Simulation summary

Crystal  Space group  System  Method  Surface energy per unit area [J/m^2]
CrB-type ScSi  Cmcm  (111) surface  r2SCAN  1.29
monoclinic iron germanide  -  (010)-oriented surface  r2SCAN  1.29